1. Hf₃CN₂ (P-3m1): DFT-PBEsol bulk resistivity at room temperature 12.1 μΩ·cm
2. HfZrTi₂N₄ (hafnium zirconium titanium nitride) (Pmmm): DFT-PBEsol bulk resistivity at room temperature 20.1 μΩ·cm
3. ZrPdAg intermetallic (P4/nmm): DFT-PBEsol bulk resistivity at room temperature 23.1 μΩ·cm
4. Hf₂CB (I4₁/amd): DFT-PBEsol bulk resistivity at room temperature 8.2 μΩ·cm
5. Zr₂VSi₂ (zirconium vanadium silicide) (P4/mbm): DFT-r2SCAN bulk resistivity at room temperature 21.6 μΩ·cm
6. Y₃AlN (yttrium aluminum nitride) (Pm-3m), under biaxial strain of -1.6% in the (111) plane: DFT-PBEsol bulk resistivity at room temperature 22.3 μΩ·cm
7. Mg₄RhNi intermetallic (I422): DFT-r2SCAN bulk resistivity at room temperature 7.8 μΩ·cm
8. MgScCu₄ intermetallic (F-43m): DFT-PBEsol bulk resistivity at room temperature 13.8 μΩ·cm
9. V₄GaAlN₂ (vanadium gallium aluminum nitride) (P-6m2): DFT-PBEsol bulk resistivity at room temperature 26.5 μΩ·cm
10. PtAgCu intermetallic (I4mm): DFT-r2SCAN bulk resistivity at room temperature 3.4 μΩ·cm
11. CaCu2Ge2 (I4/mmm): DFT-PBEsol bulk resistivity at room temperature 9.9 μΩ·cm
12. Ag₃B (silver boride) (P6₃22): DFT-PBEsol (remark: doubtful) bulk resistivity at room temperature 80.8 μΩ·cm